First-principles data

Sulfur-site phosphorus (next to 3 Cu and 1 Ge) in copper germanium sulfide in #44 (1/15 substitution) was studied in r2SCAN, where its ΔE_sub equals 1.05 eV.
A neutral germanium vacancy (site 1 of 2) in ordered Hf0.5Ti0.5GeO4 in #44 (relative to the pure elements, supercell of 24 atoms) was studied in AM05 (remark: doubtful: it includes the strain energy of another functional's geometry), where its formation energy equals 10.30 eV.
A (110) film of NbAu2Ag (about 8 Å thick, with Zn for the outermost Ag) was studied in WC, where its work function Φ equals 4.58 eV.
Within PBEsol, ordered Al1.5Ga0.5Se3 in #8 is found to have a reciprocal of the direction-averaged inverse hole effective mass of 0.464 mₑ and a Ga2Se3–Al2Se3 mixing energy (I41md endmembers as reference) of 1.190 meV atom⁻¹.